DFT results

According to PBEsol, AuGeTaO₅ in C2/c, no. 15 has a ΔH_f of -1.70 eV per atom.